Calculated properties

In6Se3S5 [R3m], N substituting for S (site 1 of 3), 1 in 10 / r2SCAN+D4+SOC (remark: doubtful: it includes the strain energy of another functional's geometry) / ΔE_sub 1.10 eV
U2PN2 [P-3m1], substitutional Sb impurity at the P site (Sb(P)), substitution level 1/6 / DFT-LDA (remark: doubtful: it includes the strain energy of another functional's geometry) / ΔE_sub 1.96 eV
Ba4SbBiO [I4mm], substitutional S impurity at the Sb site (S(Sb)), substitution level 1/5 / PET-OMat-S (machine-learned potential) / ΔE_sub -0.81 eV
CdSn7O8 [P4mm], substitutional Au impurity at the Sn site (Au(Sn)) (site 1 of 7), substitution level 1/14 / optB88-vdW (remark: doubtful: it includes the strain energy of another functional's geometry) / ΔE_sub 2.07 eV
HfWSi [Pnma], substitutional Ir impurity at the W site (Ir(W)), substitution level 1/8 / OFR2 (remark: doubtful: it includes the strain energy of another functional's geometry) / ΔE_sub -0.20 eV
Mg6PtGa2 [P31m], substitutional Sn impurity at the Mg site (Sn(Mg)) (13-fold site), substitution level 1/36 / PET-OMat-S (machine-learned potential) / ΔE_sub 0.18 eV
HfGaAl2 [I4/mmm], substitutional Cd impurity at the Al site (Cd(Al)), substitution level 1/18 / DFT (r2SCAN) / ΔE_sub 1.03 eV
Mg2Ga [P-62m], substitutional Al impurity at the Mg site (Al(Mg)) (next to 6 Ga and 6 Mg), substitution level 1/24 / r2SCAN-L / ΔE_sub 0.27 eV